Simulation summary

| formula | space group | case | functional | remark | result |
|---|---|---|---|---|---|
| α-quartz SiO2 | P3221 | interstitial Na, charge 0, spin 1/2, about C1 symmetry, nucleus: O with 2 Si at 1.59 to 1.69 Å, 1.69 Å from the atom with the most spin | DD-PBE0 on HSE06 geometries | this charge is never the stable one | isotropic ¹⁷O hyperfine constant A_iso -135 MHz; anisotropic ¹⁷O hyperfine coupling constant b (A∥ = a + 2b) -16.7 MHz; ¹⁷O NQCC -4.37 MHz; local spin population from Voronoi analysis 0.117 electrons |
| low-density amorphous structure of InGaZnO4 at 5.24 grams per cubic centimetre | - | O atom (bonded to 1 Ga and 2 Zn at 1.86 to 1.96 Å), non-defective cell, melt-quench realization 3 | HSE06 on r2SCAN geometries | such values missed their lab check; a learned potential made the glass | nuclear quadrupole coupling constant C_Q of ¹⁷O 4.58 MHz |